Formula & Symmetry & System & Method & Remark & Result \\
\hline
Sc8Te & P-62m & - & EV93 & - & density of states within about 0.4 eV of the Fermi level 1.113 states/eV per atom \\
Ba2O6ScSn & Fm-3m, cubic & H_i[0], calculated in a cell of 30 atoms & GGA-PBEsol & - & density of states within about 0.4 eV of the Fermi level 0.603 states/eV per atom \\
L12 Co3V & - & Ni_V, on 1 of 8 sublattice sites & optB86b-vdW & doubtful & density of states within about 0.4 eV of the Fermi level 1.181 states/eV per atom; spin polarisation near the Fermi level -36.18 %; net spin moment of the cell 17.48 μB; largest spin moment on one atom 1.025 μB \\
AlMg2Y3 & P-3m1, trigonal & Au_Mg, on 1 of 12 sublattice sites & optB88-vdW & - & density of states within about 0.4 eV of the Fermi level 0.871 states/eV per atom \\
CoCu2Ru & P4/mmm, tetragonal & - & GGA-PBEsol & - & density of states within about 0.4 eV of the Fermi level 1.176 states/eV per atom; spin polarisation near the Fermi level -34.33 %; largest spin moment on one atom 1.729 μB \\
Al3Hf2Zr2 & Cmmm, orthorhombic & C_i[0], calculated in a cell of 28 atoms & HSE & - & density of states within about 0.4 eV of the Fermi level 0.422 states/eV per atom \\
IrPt2S6 & C2/m, monoclinic & V_S[0] (next to 3 Pt), calculated in a cell of 27 atoms & r2SCAN+D3(BJ)-ATM & - & density of states within about 0.4 eV of the Fermi level 0.387 states/eV per atom \\
C4NbTaTi2 & Pmm2, orthorhombic & N_C (site 4 of 4), on 1 of 16 sublattice sites & HSE & - & density of states within about 0.4 eV of the Fermi level 0.223 states/eV per atom \\
Hf9Zr3N5F & P1 & far pair & HISS & - & density of states within about 0.4 eV of the Fermi level 0.340 states/eV per atom \\
B2InNSb2 & Cm, monoclinic & - & vdW-DF3-opt1 & doubtful: the average over energy may be far from the value at the Fermi level itself, and can even change the other way & density of states within about 0.4 eV of the Fermi level 0.101 states/eV per atom \\
C2PSnTi4 & P-6m2, hexagonal & - & r²SCAN & - & density of states within about 0.4 eV of the Fermi level 0.368 states/eV per atom \\
EuGe2-type barium silicide & - & C_i[0], calculated in a cell of 27 atoms & LDA & - & density of states within about 0.4 eV of the Fermi level 0.381 states/eV per atom \\
Cr2NRh & P-6m2, hexagonal & V_Rh[0], calculated in a cell of 36 atoms & SOGGA & - & density of states within about 0.4 eV of the Fermi level 0.971 states/eV per atom \\
Au13Pt2 & P-1, triclinic & O_i[0], calculated in a cell of 30 atoms & HISS & - & density of states within about 0.4 eV of the Fermi level 0.235 states/eV per atom \\
Mo2Se8TaW & Imm2, orthorhombic & - & rMS-RPBEl & - & density of states within about 0.4 eV of the Fermi level 0.271 states/eV per atom \\
NiPd3Sn6 & P21/c, monoclinic & V_Sn[0] (next to 1 Ni, 4 Pd and 4 Sn), calculated in a cell of 40 atoms & r²SCAN & - & density of states within about 0.4 eV of the Fermi level 0.418 states/eV per atom \\
RuTaTi4 & C2/m, monoclinic & Zr_Ti (next to 1 Ru), on 1 of 24 sublattice sites & GGA-PBEsol & - & density of states within about 0.4 eV of the Fermi level 1.194 states/eV per atom \\
AlC3Ti2W2 & P63mc, hexagonal & B_C (site 1 of 3), 4.17% B doping & HSE & - & density of states within about 0.4 eV of the Fermi level 0.205 states/eV per atom \\
Al10Nb3Ti3 & Cmmm, orthorhombic & Ta_Nb (next to 12 Al), on 1 of 6 sublattice sites & HSEsol & - & density of states within about 0.4 eV of the Fermi level 0.349 states/eV per atom \\
Al2RhTa & P4/mmm, tetragonal & Ti_Ta, on 1 of 8 sublattice sites & GGA-PBEsol & - & density of states within about 0.4 eV of the Fermi level 0.335 states/eV per atom \\
HfNb4N5 & I4/m & - & r2SCAN+SOC & - & density of states within about 0.4 eV of the Fermi level 0.307 states/eV per atom \\
Pd13Pt3 & Amm2, orthorhombic & V_Pd[0] (site 4 of 7), calculated in a cell of 32 atoms & HSE & - & density of states within about 0.4 eV of the Fermi level 1.217 states/eV per atom \\
diiron silicide & P-3m1, trigonal & Sn_Si, on 1 of 12 sublattice sites & GGA-PBEsol & - & density of states within about 0.4 eV of the Fermi level 0.714 states/eV per atom; spin polarisation near the Fermi level 20.74 %; net spin moment of the cell 24.26 μB; largest spin moment on one atom 2.557 μB \\
CMoNTi & P63mc, hexagonal & Mo_Ti[0], calculated in a cell of 32 atoms & r²SCAN & - & density of states within about 0.4 eV of the Fermi level 0.457 states/eV per atom; spin polarisation near the Fermi level -9.95 %; net spin moment of the cell 6.229 μB; largest spin moment on one atom 0.507 μB \\